When NV⁻ in diamond (ε = (+1, −1, 0)%, [¹³C] = 0.5%) is calculated with PBE (216 sites) and PyCCE, the isotropic hyperfine coupling of ¹³C at C1 is 114 MHz, the number of nuclear spins usable as memories per center is 0.176, the T2* is 3.93 µs and the T2 (Hahn echo) is 1.92 ms.